Computed values

- alpha-arsenic telluride, substitutional germanium on the arsenic site (Ge_As), on the 4i site with 6 Te neighbours at a mean 2.87 Å: hybrid DFT (HSE06) nearest-neighbour distance d_NN of Ge (neighbour: Te), charge +1 2.56 angstrom, Ge off-site displacement, q = +1 0.93 angstrom, nearest-neighbour distance d_NN of Ge (neighbour: Te), charge 0 2.75 angstrom, Ge off-site displacement, q = 0 0.02 angstrom, nearest-neighbour distance d_NN of Ge (neighbour: Te), charge -1 2.81 angstrom, Ge off-site displacement, q = -1 0.08 angstrom